Calculated properties

crystal; system; method; remark; solution energy (taking up NH3 and giving off H2O) [eV per N]
vacuum-separated HfO₂ (1̄11) slab containing 6 cation layers and constructed from the monoclinic structure (space group P21/c); with 2 H2O taken up on each face, doped with 2 N for O and 1 O vacancy per 44 Å² cell, dopants in the outermost cation layer; LDA on r2SCAN+rVV10 geometries; not checked against measurements; 1.271